Computed values

We ran DFT-r2SCAN on Na₂Fe₂OSe₂ [I4/mmm] (calculated at 300 K) and found that its cubic forces at classical thermal displacements percent of harmonic is 22, its four phonon percent of heat carrying phonons scattering is 15 and its tunnelling percent of conductivity is 5.
We ran r²SCAN+rVV10 on K₃LuSb₂ [Ibam] (calculated at 300 K) and found that its cubic forces at classical thermal displacements percent of harmonic is 23, its four phonon percent of heat carrying phonons scattering is 11 and its tunnelling percent of conductivity is 15.
When Cu2CdSnTe2S2 [Fmm2] (at 300 K) is calculated with r²SCAN+rVV10, the cubic forces at classical thermal displacements percent of harmonic is 22, the four phonon percent of heat carrying phonons scattering is 19 and the tunnelling percent of conductivity is 2.
We ran DFT-r2SCAN on FeAl₂Se₃S [P1] (calculated at 300 K) and found that its cubic forces at classical thermal displacements percent of harmonic is 18, its four phonon percent of heat carrying phonons scattering is 9 and its tunnelling percent of conductivity is 1.